Computed values

r2SCAN meta-GGA run on Zr4Co4Ge7 (zirconium cobalt germanide) in I4/mmm, tetragonal finished: formation energy = -0.56 eV/atom
Boltzmann equation in the hybrid HSE06 run on Ni2GeO4 in Fd-3m finished: share of the lattice thermal conductivity that is tunnelling between modes at 300 K by the Boltzmann equation in HSE06 = 1.78 %, mean width of the phonons, as a share of their frequency, at 300 K by the Boltzmann equation in HSE06 = 1.07 %